Computed values

SrPaF6 in Fm-3m | r2SCAN | formation energy relative to the convex hull 73 meV atom⁻¹ | cohesive energy per atom 5.81 eV atom⁻¹ | volumetric mass density 3.64 g/cm³ | E_form (SOC) -4.123 eV atom⁻¹
Hf2RhSi2 in P4/mbm | r2SCAN | Bader partial charge averaged over Hf sites 1.49 e | Bader partial charge averaged over Rh sites -1.38 e | Bader partial charge averaged over Si sites -0.80 e
KCdZnBr5 in C2/c, no. 15 | r2SCAN+rVV10 | shortest Zn–Br bond length 2.40 Å | shortest Cd–Br bond length 2.64 Å | shortest K–Br bond length 3.23 Å
Sc4CPSe2 in P2/m, no. 10 | r2SCAN | absorption cross section per unit volume of a small sphere in water from 400 to 700 nm 11 μm²/μm³ | absorption cross section per unit volume of a small sphere in water from 700 to 1350 nm 6.8 μm²/μm³
Tb3Tl5 in Cmcm, no. 63 | r2SCAN | resistivity–mean free path product along the worst axis 26.7 ×10⁻¹⁶ Ω m²
LiAgPuF6 in P-31c, no. 163 | r2SCAN | saturation magnetisation μ_0M_s 0.35 T
AgPdMoO5 in C2/c, no. 15 | r2SCAN | shortest Mo–O bond length 1.76 Å | shortest Pd–O bond length 1.90 Å | shortest Ag–O bond length 2.19 Å
Ba3Pt2Zn2 in Immm, no. 71 | r2SCAN | imaginary part of the interband dielectric function at 0.5 eV 57 | imaginary part of the interband dielectric function at 0.75 eV 28 | imaginary part of the interband dielectric function at 1 eV 19 | imaginary part of the interband dielectric function at 1.25 eV 20 | imaginary part of the interband dielectric function at 1.5 eV 18 | imaginary part of the interband dielectric function at 2 eV 15